DFT results

RPBE gives the (001) surface of MgAu8 [C2/m] an adsorption energy of O by RPBE of 2.81 eV.

RPBE gives RhGeTe(001) [Pbca] an adsorption energy of O by RPBE of 1.27 eV, an adsorption energy of CO by RPBE of -1.14 eV and an adsorption energy of O less that of CO by RPBE of 2.41 eV.

RPBE predicts that PtPdSi(001) [C2/m] has an adsorption energy of O by RPBE of 0.89 eV, an adsorption energy of CO by RPBE of -0.61 eV and an adsorption energy of O less that of CO by RPBE of 1.50 eV.

RPBE predicts that Ni2ZrTbSb2(001) [P-4m2] has an adsorption energy of O by RPBE of -1.12 eV.

RPBE predicts that the (001) surface of Pd5GeTe2 [I4/mmm] has an adsorption energy of O by RPBE of 2.37 eV, an adsorption energy of OOH by RPBE of 4.39 eV and an adsorption energy of O less that of OOH by RPBE of -2.02 eV.

RPBE predicts that CrV3B4(001) [Amm2] has an adsorption energy of O by RPBE of -1.50 eV.